Simulation summary

compound; symmetry; system; theory; electron affinity χ [eV]
orthorhombic MgZnS2; Pnma; (100)-oriented surface, 9.4-Å-thick slab; DFT-r2SCAN; 3.10
monoclinic CoTeBr; C2/m; 2D sheet, layer count 2; DFT-HSE06; 4.13